Calculated properties

CaHf(BO₃)₂ in R3̄, rhombohedral / an optimally tuned hybrid with spin-orbit coupling / computed band gap: 8.54 eV
Ca2CoWO6 in P21/c / r²SCAN+U / bulk modulus: 155 GPa
BaZnBi₂ in I4/mmm, tetragonal / GGA-PBEsol / formation energy: -0.52 eV per atom
TmCoSi₂ in Cmcm, orthorhombic / r²SCAN / elongation of the equilibrium shape: 1.16 / flatness of the equilibrium shape: 1.009 / share of the equilibrium shape on its main form of face: 36 % / mean surface energy of the equilibrium shape: 1.65 J/m² / formation energy of a 5 nm particle: -0.548 eV per atom / sphericity of the equilibrium shape: 0.96
SrIrGa₃ in I4mm, tetragonal / r²SCAN / formation energy: -0.56 eV per atom
Zn₂Si₂AsP₃ in C2, monoclinic, (2 1 0) facet / r²SCAN+rVV10 / surface energy: 1.11 J/m²
AlSbO₄ in Cmmm, orthorhombic / HSE06 / net magnetic moment: 0.00 μB per atom
In2SnBi2 in C2/m / r²SCAN+rVV10 / volume: 29.1 Å³ per atom
AgZn₃GaS₅ in P1, triclinic / r²SCAN+rVV10 / formation energy: -0.82 eV per atom
trirutile Li₂GeF₆ / HSE06 / computed least direct gap: 8.86 eV / computed band gap with spin-orbit coupling: 8.86 eV
HfTiN₂ in R3̄m, rhombohedral, Oᵢ / r²SCAN / binding energy of one added O atom: -0.38 eV / volume that one added O atom takes up: 12.0 Å³ / change of the cell's net moment with one O atom added: 0.00 μB
NaGaCl₄ in P2₁2₁2₁, orthorhombic / r²SCAN / formation energy: -1.64 eV per atom
La₃Rh₂ in R3̄, rhombohedral, (112̄0) facet / r²SCAN / surface energy: 0.77 J/m²
ThNi₂Si₂ in I4/mmm, tetragonal, (1 1 2) facet, nonmagnetic calculation / r²SCAN / surface energy: 1.76 J/m²
BaAg₂Ge₂ in I4/mmm, tetragonal, (1 0 3) facet / r²SCAN / work function: 3.45 eV
Ti2Ga in P63/mmc / r²SCAN / bulk modulus: 119 GPa
VCoOs in P6₃/mmc, hexagonal / r²SCAN / largest atomic moment: 0.67 μB / magnetisation: 0.00 T / size of the spin polarisation at Fermi level: 0.00 % / lead of parallel spins over the best other order: -6 meV per magnetic atom
Rh₂InTe in P2₁/c, monoclinic / r²SCAN / net magnetic moment: 0.00 μB per atom
chalcopyrite BeSnAs₂ / optB86b-vdW / density: 5.17 g/cm³ / energy above competing phases: -51 meV/atom
K₃Au₃Sb₂ in R3̄m, rhombohedral / r²SCAN / shear modulus: 10 GPa / Young's modulus: 26 GPa
GaAlSe₃ in Cc, monoclinic / r²SCAN / density: 4.39 g/cm³ / energy above competing phases: 3 meV/atom / cohesive energy: 3.65 eV/atom
Cd₂SiO₄ in Fddd, orthorhombic / r²SCAN / density: 6.01 g/cm³ / energy above competing phases: -13 meV/atom / cohesive energy: 4.67 eV/atom
PrNi₂Ge₂ in I4/mmm, tetragonal / r²SCAN (remark: 4f moments left out) / net magnetic moment: 0.00 μB per atom
Sc₂Co₂₁B₆ in Fm3̄m, cubic, (1 1 1) facet, slab: large / learned potential, on a structure that it relaxed and DFT didn't / adsorption energy of O by a learned potential, on a structure that it relaxed and DFT didn't: -0.78 eV